Computed values

r²SCAN+rVV10 run on non-crystalline RuO2 skin on Ru(0001) carrying 3.8 OH groups per nm² (native oxide of ruthenium, modelled), reaction MoOCl4 → MoOCl3* + Cl*, slab cell with a surface area of 1.57 nm² (remark: this method missed its lab check on barriers; a lower path may exist; a structure isn't fully relaxed; includes a rearrangement of the surface; its electronic state is in doubt; one patch of a glass that a learned potential made) finished: surface reaction barrier starting from the adsorbed state = 0.93 eV
harmonic transition-state theory on r²SCAN+rVV10//rev-vdW-DF2 run on the reaction Cu(dmap)2* → Cu(dmap)* + dmap* on Al-terminated θ-CuAl2(001) precovered with 1.1 dmap per nm², 1.83 nm² cell, dmap: 1-dimethylamino-2-propoxide (remark: the same calculation in rev-vdW-DF2 missed its lab check on clean surfaces' barriers; the surface itself rearranges; may be too fast, as any rise to the separated fragments isn't counted) finished: log10 of the rate constant of the forward reaction in s⁻¹ at 200 °C = 10.0, log10 of the rate constant of the forward reaction in s⁻¹ at 300 °C = 10.4, log10 of the rate constant of the forward reaction in s⁻¹ at 400 °C = 10.7, log10 of the unblocked reaction probability per gas-surface encounter at 300 °C (no blocking by the layer) = 0.0
PBEsol run on polar orthorhombic (Pca21) ZrO2 with Fe on 12.5% of the cation sites and compensating vacancies on 3.12% of the O sites, stress-free, one quasi-random Zr28Fe4O62 cell, single domain, axis 1 the long one and 3 along the polarization as counted from fluorite (remark: not checked against measurements) finished: piezoelectric coefficient e33 = -1.54 C/m², piezoelectric coefficient e31 = -1.40 C/m², piezoelectric coefficient e32 = -2.03 C/m², piezoelectric coefficient e15 = -0.11 C/m², piezoelectric coefficient e24 = 0.69 C/m²
LDA + Landauer transport run on Mn substituted for Si at the (011) twin boundary in TiSi2 (C54 structure), 3.53 at./nm² of solute, a < b < c (remark: the same calculation in r2SCAN missed its lab check on pure metals' clean boundaries; what a magnetic solute adds depends strongly on the functional; the functionals differ on the solute's moment; may not be converged) finished: AR_↑ = 4.04 fΩ m², spin-down resistance-area product = 3.48 fΩ m²
ωB97M-V//ωB97X-D3(BJ) run on gaseous Al(CH2Ph)Cl, name: (benzyl)chloroaluminium (remark: not checked against measurements) finished: adiabatic ionization potential with rearrangement of the cation = 6.29 eV
r²SCAN run on B3 aluminum arsenide, missing As atom, charge +3, atom: Al with 3 As at 2.39 Å, 3.1 Å from the defect finished: ground-state Bader charge of Al = 1.90 e, Al Bader charge variation ΔQ with respect to the perfect lattice = -0.09 e
a collision-limit estimate on r²SCAN-D4//PBE0-D3(BJ) run on the gas-phase reaction ZnCl(NHMe) → ZnCl + NHMe (remark: not checked against measurements) finished: log10(k∞,max/s⁻¹) at 200 °C = -13.5, log10(k∞,max/s⁻¹) at 300 °C = -8.0, log10(k∞,max/s⁻¹) at 400 °C = -4.2
DD-RSH-CAM run on ZrO2 [P42/nmc], Re on Zr's site finished: 0–0 transition energy for electron capture starting from charge state +2 = 3.46 eV, relaxation energy E_rel (electron capture, initial charge +2) = 0.96 eV, mean phonon energy ħω for electron capture at q = +2 = 90 meV, classical barrier for nonradiative electron capture in the +2 charge state = 1.63 eV, luminescence peak if a centre of charge +2 captures an electron radiatively = 2.50 eV, PL FWHM (300 K, electron capture, initial charge +2) = 0.71 eV
r²SCAN+rVV10 run on vacuum-separated HfO2 (110) slab containing 10 cation layers and constructed from the monoclinic structure (space group P21/c), zero adsorbate coverage (remark: not checked against measurements) finished: average bond length d_avg in cation layer 1 from the surface (mean of both sides of the slab) = 2.063 Å, average bond length d_avg in cation layer 2 from the surface (mean of both sides of the slab) = 2.122 Å, average bond length d_avg in cation layer 3 from the surface (mean of both sides of the slab) = 2.117 Å, average bond length d_avg in cation layer 4 from the surface (mean of both sides of the slab) = 2.124 Å, average bond length d_avg in cation layer 5 from the surface (mean of both sides of the slab) = 2.124 Å
LAK on r²SCAN geometries run on amorphous InGaZnO_x (In/Ga/Zn molar ratio 2/1/2), Zn atom (neighbours O at 1.90, 1.90 and 1.90 Å; H at 1.82 Å; nearest metal Zn at 3.02 Å; 1.82 Å from the defect) at interstitial H (charge 0; as H on metal; nearest metals Zn at 1.7 Å, Zn at 1.8 Å, In at 2.9 Å, In at 3.3 Å and In at 3.5 Å) (remark: a learned potential made the glass; the structure isn't a minimum in HSE06; the isotropic part lacks core polarization; this form is never the stable one in HSE06) finished: zinc-67 isotropic hyperfine constant = -21.8 MHz, smallest-magnitude principal component of the zinc-67 hyperfine interaction = -6.8 MHz, ⁶⁷Zn HFC tensor principal value of intermediate magnitude = -27.4 MHz, largest-magnitude ⁶⁷Zn A-tensor principal component = -31.1 MHz
r²SCAN+rVV10 run on (2×2) phase of fcc-site O on Ir(111) at 1/4 ML coverage, Cl atom (bonded to H, and to Ir of the surface; donating an H bond to O) of intact adsorbed HCl, adsorbate coverage of 0.98 per nm² (remark: at best metastable, as a reacted form is lower) finished: bonded Cl–H distance = 1.31 Å, length of the Cl-Ir bond to the substrate = 2.54 Å, H···O distance of the donated hydrogen bond = 2.00 Å, z coordinate relative to the highest non-hydrogen atom of the slab without adsorbate = 1.3 Å
harmonic transition-state theory on RPBE//rev-vdW-DF2 run on reaction TiCl4* + Al* → TiCl3* + AlCl* on Al-terminated γ-TiAl(110) (remark: the saddle is only one stage's, and another may be higher; DFT didn't follow the whole path) finished: log10 k_fwd (s⁻¹ per site, unit coverages) at 200 °C = 9.4, log10 k_fwd (s⁻¹ per site, unit coverages) at 300 °C = 9.9, log10 k_fwd (s⁻¹ per site, unit coverages) at 400 °C = 10.3
r²SCAN+rVV10 run on low-cristobalite SiO2(101) with 4.9 single silanol groups per square nanometre, reaction O-H* + GaEt3 → O-GaEt2* + C2H6 (first ligand exchange), lateral cell area of 1.63 nm² (remark: not checked against measurements) finished: ΔE_ads before reaction (negative if bound) = -1.00 eV, net reaction energy including product desorption, from separated reactants to separated products = -1.49 eV, energy of reaction from isolated reactants to isolated products, at the best site identified = -1.94 eV, E(adsorbed products) − E(separated reactants), before desorption = -1.87 eV, energy needed to release the adsorbed product into the gas phase = 0.38 eV
r²SCAN run on amorphous In-Ga-Zn oxide (In:Ga:Zn = 2:1:1), Ga atom (bonded to 5 O; to 4 O without the defect; 2.39 Å from the defect) at interstitial H (charge -1; as a hydroxyl; nearest metals Ga at 2.4 Å, Zn at 2.6 Å, Ga at 2.6 Å, Ga at 2.6 Å and In at 2.9 Å) (remark: such values missed their lab check; a learned potential made the glass; the structure isn't a minimum in HSE06; metals trap two of the electrons, and in HSE06 such forms are almost never as stable as charge +1; includes a lasting rearrangement of the glass) finished: C_Q(⁷¹Ga) = 22.3 MHz, electric field gradient asymmetry parameter = 0.79
LAK on r²SCAN geometries run on InGaZnO4 in the amorphous state, In atom (neighbours O at 2.07, 2.14, 2.20, 2.24, 2.40 and 2.51 Å; H at 2.13 Å; nearest metal In at 3.21 Å; 2.13 Å from the defect) at interstitial H (charge 0; as H on metal; nearest metals Zn at 1.7 Å, In at 2.1 Å, In at 2.7 Å, In at 3.1 Å and Ga at 3.3 Å) (remark: a learned potential made the glass; the structure isn't a minimum in HSE06; this form is never the stable one in HSE06) finished: s contribution to the local spin moment in the PAW sphere = -0.006 electrons, n_p↑ − n_p↓ within the atomic PAW sphere = 0.003 electrons, on-site d spin population (PAW sphere) = 0.010 electrons
r²SCAN+rVV10 with PBEsol's Born charges and ε∞ run on anatase TiO2, (112) film at +2% biaxial strain, space group C2/c, the ideal anatase cell's axes a ≤ b, single domain at 0 K and fixed strain (remark: this method missed its lab check) finished: minimum eigenvalue of the total (electronic + ionic) dielectric tensor = 28.4, median eigenvalue of the static permittivity tensor ε_s = 62.3, max. principal static k-value = 68.8
PBE0-D3(BJ)//ωB97X-D3(BJ) run on appearance of F⁺ from gaseous SiF2(OH)2 under electron impact (co-products: SiF(OH)2 + 2 e⁻) (remark: not checked against measurements) finished: thermodynamic threshold energy at 0 K = 24.20 eV
CCSD(T)//ωB97X-D3(BJ) run on gas-phase dissociative ionization e⁻ + SiH2(NEtMe) → SiH2 + NEtMe⁺ (rearranged) + 2 e⁻ (remark: not checked against measurements) finished: thermodynamic threshold energy at 0 K = 8.17 eV
r²SCAN run on In2O3 in the amorphous state, O atom (bonded to 4 In; 3.29 Å from the defect) at an O vacancy holding two H (charge +2; as one H on metal and a hydroxyl; the missing O was bonded to 4 In; nearest metals In at 2.1 Å, In at 2.5 Å, In at 2.8 Å, In at 2.9 Å and In at 3.5 Å) (remark: such values missed their lab check; a learned potential made the glass) finished: ¹⁷O NMR quadrupolar coupling parameter C_Q = -2.25 MHz, electric field gradient asymmetry parameter = 0.41
LDA on PBEsol geometries run on W [Im-3m], randomly placed Al atoms on W sites, 3.0 per 100 lattice sites finished: density of states at the Fermi level = 0.43 states/(eV atom)
PBEsol on HSE06 geometries run on 4H-silicon carbide, Mg–H defect pair (Mg_Si–H_i), 4H polytype, charge 0, spin 1/2, on the quasi-cubic site of Si, about C1 symmetry, nucleus: Mg with 1 H at 1.75 Å and 5 C at 2.00 to 2.60 Å, part of the defect, 2.07 Å from the atom with the most spin (remark: the sign means little, as η is near 1) finished: ²⁵Mg NQCC = -20.0 MHz
r²SCAN-D4//ωB97X-D3(BJ) run on gas-phase dissociation GaMe(OH2) → GaMe + H2O (remark: not checked against measurements) finished: bond dissociation energy at 0 K = 0.24 eV
HSE06 run on gamma''-NbNi3 [I4/mmm], r2SCAN structure finished: resistivity–mean free path product for transport along a, constant-λ approximation = 11.2 ×10⁻¹⁶ Ω m², c-axis ρ₀λ figure of merit in the constant-mean-free-path approximation = 22.0 ×10⁻¹⁶ Ω m², ratio λ/⟨σ⟩ of mean free path to direction-averaged conductivity (constant λ) = 13.4 ×10⁻¹⁶ Ω m²
rev-vdW-DF2 run on adsorbate cyclo[CH2CH2CH2CHCH] on a NiSi(111) slab with Ni and Si both in the terminating layer finished: smallest bond length between C of the adsorbate and Si of the surface = 1.92 Å, maximum C-C bond length within the adsorbate = 1.56 Å
r²SCAN+rVV10 run on short-circuited W(110)/Hf0.5Zr0.5O2(001)/W(110) capacitor with a polar Pca2_1 film, 8 cation planes thick, ordered alloy, bcc W strained to fit the film, abrupt single-domain model, polarization counted from cubic fluorite, with 1/2 O added and 1/2 H added for each outermost cation at its top interface, polarized away from the top interface, planes counted from the interface that the polarization points away from (remark: not checked against measurements) finished: layer-resolved out-of-plane cation–anion polar shift (cation layer 7) = 0.31 Å
PBEsol run on anatase TiO2 with 1 Pb for Ti and 1 O vacancy in 16 formula units, lowest arrangement found, stress-free, space group Pm (remark: not checked against measurements) finished: theoretical bandgap = 1.9 eV
r²SCAN+rVV10 run on single Ru adatom on free-standing monolayer h-BN with one B monovacancy under 6% biaxial tensile strain, TS for passing through the sheet finished: atom-to-midplane distance of the sheet = 0.00 Å, atoms-in-molecules (AIM) charge on Ru = 1.02 e, Hirshfeld spin population of Ru, N↑ − N↓ = 0.78 μ_B, net magnetic moment (spin) = 1 μ_B, r_min(Ru–N) = 1.83 Å, ΔE_def(sheet) = 0.37 eV
transition-state theory on HSE06-D3(BJ)//r²SCAN+rVV10 run on beta-Si3N4 (0001) surface, 6.0 NH2/nm² + 6.0 NH/nm², reaction N-H* + SiH3(NSi2H6) → N-SiH2(NSi2H6)* + H2 (first ligand exchange), lateral cell area of 1.50 nm² (remark: r2SCAN+rVV10 missed its lab check on barriers) finished: log10 of the rate constant in s⁻¹ from the adsorbed state at 300 °C = 2.2, log10 of the rate constant in s⁻¹ from the adsorbed state at 400 °C = 3.4
CCSD(T)//ωB97X-D3(BJ) run on SbCl3(NH3)(g) dissociating to SbCl3(g) and NH3(g) (remark: not checked against measurements) finished: bond dissociation energy at 0 K = 0.37 eV
RPBE//rev-vdW-DF2 run on Al(CH3)Cl* → AlCl* + CH3* on Mo(110) (remark: this method puts whole depositions too far uphill; a pose with a barely broken bond is lower) finished: ΔE_r (each adsorbed species calculated separately) = -0.60 eV
transition-state theory on rev-vdW-DF2//r²SCAN+rVV10 run on Cu2O(100) with bridging OH at an areal density of 5.6/nm², standing in for copper's native oxide, reaction [C2H3O2]* + Ru(EtCp)2 → EtCp* + [C2H3O2]Ru(EtCp)* (Ru(EtCp)2 = bis(ethylcyclopentadienyl)ruthenium) at a full inhibitor layer of acetic acid (bound by AcOH + OH* → C2H3O2* + H2O; 5.6 per nm²), 10 Pa gas pressure, 1.43 nm² cell (remark: not checked against measurements; a higher saddle may lie on the way; a surface atom is drawn up, over an unknown barrier; no saddle was found; the product can fall back, so it assumes a further step that takes 1 s; the products lie above the transition state; with estimated vibrations) finished: log10(r_net / s⁻¹) per site at 150 °C, competing reactions neglected = -59.1, log10(r_net / s⁻¹) per site at 250 °C, competing reactions neglected = -50.5, log10(r_net / s⁻¹) per site at 350 °C, competing reactions neglected = -44.5
r²SCAN + dilute-defect thermodynamics run on Rh2Si [Pnma, No. 62], Si self-interstitial, Si-Rh dumbbell on Rh site, lowest-energy form found (remark: not checked against measurements) finished: effective formation energy at 300 °C in the stoichiometric crystal = 3.98 eV, Arrhenius formation energy at 300 °C in Rh-rich material (0.2 at.% excess Rh) = 4.92 eV, Arrhenius formation energy at 300 °C in Si-rich material (0.2 at.% excess Si) = 2.16 eV